r2SCAN ΔSCF run on zircon-type HfSiO4, O vacancy complexed with Ti substituting for Hf, charge 0, atom: Ti with 7 O at 2.02 to 2.24 Å, part of the defect (remark: such values missed their lab check, which had only other elements) finished: initial-state part of the Ti 2p shift (relative to Ti on Hf's site at charge 0) = -0.67 eV